First-principles data

2H-tungsten disulfide, C<sub>S</sub>-C<sub>S</sub> pair, 2H polytype, at the measured lattice, charge 0, atom: W with 2 C at 2.03 Å and 4 S at 2.40 Å, 2.0 Å from the defect by PBEsol ΔSCF on r2SCAN geometries (remark: such values missed their lab check, which had only other elements) => change in tungsten 4f binding energy from its perfect-crystal value -0.45 eV